Calculated properties

Within r2SCAN+rVV10 on rescaled rev-vdW-DF2 geometries, W in place of one Cu atom 3.6 Å below the Cu(100) surface (remark: the same calculation in rev-vdW-DF2 missed its lab check on pure metals) is found to have a substitution energy (W taken from solid W, Cu returned to solid Cu) of 2.34 eV and a segregation energy (from the like site 5.4 Å deep, negative if this site is favored) of 0.13 eV.
Within r2SCAN, 4H-SiC:Al (P63mc, 1.56% of C sites, [Al] = 7.6×10²⁰ cm⁻³) (ordered neutral h-site dopants, 4 Si neighbors, undoped-host lattice (r2SCAN), site sym. 3m, w/o SOC) (remark: not checked against measurements; another form is close in energy, and other methods may prefer it) is found to have a calculated mean energy of the lowest minority-spin impurity band in the gap (above the valence band edge) of 1.00 eV, a calculated bottom of the lowest minority-spin impurity band in the gap (above the valence band edge) of 0.96 eV, a calculated top of the lowest minority-spin impurity band in the gap (above the valence band edge) of 1.01 eV, a filling of the lowest minority-spin impurity band in the gap of 100 %, a share on Al of the lowest minority-spin impurity band in the gap of 20 % and a share on Al's neighbors of the lowest minority-spin impurity band in the gap of 31 %.
Within HSE06 ΔSCF, an N atom (bonded to 1 H at 1.02 Å, 1 Al at 1.91 Å and 2 Ga at 1.96 to 1.97 Å; 1.1 Å into the Al0.25Ga0.75N from the interface at the N face (000-1) of Al0.25Ga0.75N) in a stack of Al₂O₃ layer on the (0001) surface of Al₀.₂₅Ga₀.₇₅N (remark: atoms' shifts narrowly missed their lab check; one small model of the interface; the glass has partly ordered) is found to have a core-level N 1s binding-energy shift (relative to the mean line inside the Al0.25Ga0.75N) of 0.86 eV.
gaseous ZrF(OH) (name: fluoro(hydroxo)zirconium) was studied in PBE0-D3(BJ)//ωB97X-D3(BJ) (remark: the singlet is spin-contaminated, so the true gap may differ much; a ground state's spin is unsure), where its electronic energy of the singlet relative to the triplet equals 0.12 eV.
Within PBE0-D3(BJ)//ωB97X-D3(BJ), an intermediate of the gas-phase reaction Si(OCH3)3(CH2CH2CH3) + cyclo[OSiH2OSiH2OSiH2] → Si(OCH3)2(CH2CH2CH3)(OSiH2OSiH2OSiH2OCH3) (singlet, with both the old and the new bonds; second reactant: a molecular model of a siloxane ring of three Si; surface modeled: silica) (remark: not checked against measurements) is found to have an enthalpy at 298 K relative to the separated reactants of 27.7 kJ/mol.
Within r2SCAN, polar orthorhombic (Pca21) ZrO2 with Gd on 6.25% of the cation sites, Sc on 6.25% of the cation sites and compensating vacancies on 3.12% of the O sites (stress-free, one quasi-random Zr28Gd2Sc2O62 cell, uniform polarization reversal with the polar and spacer layers swapping roles) (remark: the same calculation in r2SCAN+rVV10 missed its lab check; a more distorted form of the stress-free polar phase is lower; real films switch at far lower fields) is found to have an intrinsic coercive field from the path's steepest slope (forward) of 4.8 MV/cm and an intrinsic coercive field from the path's steepest slope (backward) of 2.5 MV/cm.
Within PBEsol, polar orthorhombic (Pca21) Hf0.5Zr0.5O2 with Ge on 6.25% of the cation sites ((001) film at +2% biaxial strain, one quasi-random Hf15Zr15Ge2O64 cell, lowest unconstrained path found for polarization reversal in 32 formula units) (remark: not checked against measurements; the path passes a structure below both polar states; its saddle is one of uniform reversal) is found to have a switching barrier of 0.3 meV per formula unit.
lanthanum-doped TiO₂ anatase (2 La in place of titanium and 1 vacant oxygen site in 24 formula units) (minimum-energy arrangement among those tried, cell and ions relaxed to zero stress, Pmm2, a ≤ b along the undistorted anatase axes) was studied in PBEsol (remark: the same calculation in r2SCAN+rVV10 missed its lab check; the anatase cell is partly reconstructed; the cell is polar, so this may be a frozen ferroelectric's response), where its soft-mode frequency along a equals 163 cm-1, its soft-mode frequency along b equals 39 cm-1, its soft-mode frequency along c equals 269 cm-1, its soft-mode share of the ionic permittivity along a equals 0.12, its soft-mode share of the ionic permittivity along b equals 0.10 and its soft-mode share of the ionic permittivity along c equals 0.17.
The reaction SiMe3(NMe2) → SiC4H12N* + CH3* (SiMe3(NMe2) = (dimethylamino)trimethylsilane) on clean (110) facet of Mo (1.12 nm² surface unit cell) was studied in r2SCAN+rVV10, where its Si-C distance at the transition state (a bond that the reaction breaks) equals 1.97 Å and its lower bound on the transition state's imaginary frequency equals 99 cm-1.
Within harmonic transition-state theory on rev-vdW-DF2, the Si₃H₈* + Cl* -> SiH₃SiH₂SiH₂* + HCl* step on the Si-terminated tetragonal WSi₂(112) slab (remark: this method missed its lab check on barriers) is found to have a log10 of the forward rate constant in s⁻¹ (200 °C, per site at unit coverages) of -1.8, a log10 of the forward rate constant in s⁻¹ (300 °C, per site at unit coverages) of 0.6, a log10 of the forward rate constant in s⁻¹ (400 °C, per site at unit coverages) of 2.3 and a log10 of the backward rate constant in s⁻¹ (300 °C, per site at unit coverages) of 5.4.
Within B3LYP-D4/C-PCM, the third transition state in the aqueous cleavage of the Si-Si bond of SiH2(OH)-Si(OH)3 (a cluster model of silicon) by OH⁻ (3 further explicit waters, etchant at 1 mol/L, associative path; at this point: H transfer) is found to have a Si-Si distance (bond to the leaving group) of 3.855 Å and a magnitude of the imaginary frequency of 792 cm-1.
A Zn atom (bonded to 5 O; to 4 O without the defect; 3.89 Å from the defect) at interstitial H (charge -1; as H on metal; nearest metals Ga at 1.6 Å, Zn at 2.4 Å, Ga at 3.3 Å, Zn at 3.4 Å and Zn at 3.5 Å) in underdense amorphous InGaZnO₄ of density 4.75 g/cm³ was studied in r2SCAN (remark: not checked against measurements; a learned potential made the glass; usually not the lowest form at this charge; without the cell's charged background, about 0.2 eV higher per unit of positive charge; with the core hole its sign may differ), where its initial-state Zn 1s binding-energy shift (relative to its element's mean in the defect-free film) equals -0.36 eV and its initial-state Zn 1s binding-energy shift (relative to the same atom without the defect) equals -0.59 eV.
I⁻ formation from gaseous GaBrI by electron-induced ion-pair dissociation, leaving GaBr⁺ was studied in CCSD(T)//ωB97X-D3(BJ) (remark: not checked against measurements), where its thermochemical threshold energy at 0 K equals 7.54 eV.
An In atom (neighbours O at 2.14, 2.16, 2.18, 2.20 and 2.25 Å; nearest metal Ga at 2.96 Å; 2.13 Å from the defect) with the most spin in its sphere at an O vacancy (charge +1; the missing O was bonded to 1 In and 2 Ga; nearest metals Ga at 2.1 Å, In at 2.1 Å, Ga at 2.6 Å, Ga at 2.9 Å and Ga at 3.4 Å) in amorphous indium-gallium oxide (1:5 In:Ga) was studied in LAK on r2SCAN geometries (remark: not checked against measurements; a learned potential made the glass; it may ionize in a larger cell; the isotropic part lacks core polarization; this form is never the stable one in HSE06), where its isotropic ¹¹⁵In hyperfine coupling equals 2714 MHz, its principal ¹¹⁵In hyperfine value (smallest in size) equals 2667 MHz, its principal ¹¹⁵In hyperfine value (middle in size) equals 2671 MHz and its principal ¹¹⁵In hyperfine value (largest in size) equals 2805 MHz.
The reaction Ga(CH3)2* → GaCH3* + CH3(g) (desorption of a radical) at a surface As atom on otherwise clean GaAs(110) (1.35 nm² cell) was studied in HSE06-D3(BJ)//r2SCAN+rVV10 (remark: not checked against measurements; includes a rearrangement of the surface), where its desorption energy equals 2.89 eV.
Within PBEsol, Na migration by the interstitial mechanism in monoclinic ZrO2 in P21/c (path: the lowest for long-range travel within one plane, charge +1) (remark: a rival form or path lies close; not checked against measurements) is found to have a lowest principal value of the saddle's elastic dipole less the ground state's orientation average (positive if it expands the crystal) of -3.1 eV, a middle principal value of the saddle's elastic dipole less the ground state's orientation average (positive if it expands the crystal) of 12.5 eV and a highest principal value of the saddle's elastic dipole less the ground state's orientation average (positive if it expands the crystal) of 16.5 eV.